Computed values

| Formula | Space group | Case | Functional | Remark | Result |
|---|---|---|---|---|---|
| A15 Cr3Rh | Pm-3n | - | revTPSS | - | density of states within about 0.4 eV of the Fermi energy 1.434 states/eV per atom |
| TiNb2V2B6 | Cmmm | Ta substituting for Nb, 1 in 8 | DFT (LDA) | - | density of states within about 0.4 eV of the Fermi energy 0.267 states/eV per atom |
| Sn2Ge3 | #5 | - | DFT-r2SCAN | - | density of states within about 0.4 eV of the Fermi energy 0.033 states/eV per atom |
| Al5WNbTi | #123 | germanium-for-aluminum substitution (next to 6 Al, 2 Nb, 2 Ti and 2 W), 1 of 20 replaced | r2SCAN-L | - | density of states within about 0.4 eV of the Fermi energy 0.567 states/eV per atom |
| Al5Co2 | #194 | - | DFT (LDA) | - | density of states within about 0.4 eV of the Fermi energy 0.283 states/eV per atom |
| Al3Co2Si | #227 | - | DFT (LDA) | - | density of states within about 0.4 eV of the Fermi energy 0.343 states/eV per atom |
| orthorhombic Pt3Si | - | gold-for-platinum substitution (10-fold site), doped with 8.33% gold | DFT-PBEsol | - | density of states within about 0.4 eV of the Fermi energy 0.338 states/eV per atom |
| La6Sn2Te3S | P-1 | Sr substituting for La (next to 2 S, 1 Sn and 3 Te), 1 in 18 | DFT-r2SCAN | - | density of states within about 0.4 eV of the Fermi energy 0.368 states/eV per atom |
| La3Ni3Ge2 | Cmcm | - | optB88-vdW | - | density of states within about 0.4 eV of the Fermi energy 0.823 states/eV per atom |
| GaTa4B | #124 | - | HSE12 | - | density of states within about 0.4 eV of the Fermi energy 0.351 states/eV per atom |
| IrTa | #51 | gold-for-iridium substitution (site 1 of 2), 1 of 12 replaced | r2SCAN-L | - | density of states within about 0.4 eV of the Fermi energy 0.750 states/eV per atom |
| TiWB2 | Amm2 | neutral Ti-on-W antisite, 28-atom cell | r2SCAN+rVV10 | - | density of states within about 0.4 eV of the Fermi energy 0.218 states/eV per atom |
| Sr2Ag3AlSn4 | P-4m2 | neutral Ag vacancy (5-fold site), 30-atom cell | HISS | - | density of states within about 0.4 eV of the Fermi energy 0.250 states/eV per atom |
| GaNi2Ca | #194 | neutral nickel antisite on the gallium site, periodic cell with 32 atoms | WC | - | density of states within about 0.4 eV of the Fermi energy 0.690 states/eV per atom |
| Ag3Co5 | #156 | zinc-for-cobalt substitution (site 5 of 5), doped with 5% zinc | DFT-r2SCAN | doubtful: the cells may differ in a second way, such as a distortion that only some of them made, so their differences needn't come from the stated change | density of states within about 0.4 eV of the Fermi energy 0.724 states/eV per atom; spin polarisation in the vicinity of the Fermi level -63.25 %; M_tot per cell 36.21 μ_B; maximum spin magnetic moment on a single atom 2.058 μ_B |
| Co3CuAu4In4 | P2/m | - | vdW-DF-cx | - | density of states within about 0.4 eV of the Fermi energy 0.785 states/eV per atom; spin polarisation in the vicinity of the Fermi level -45.09 %; maximum spin magnetic moment on a single atom 1.028 μ_B |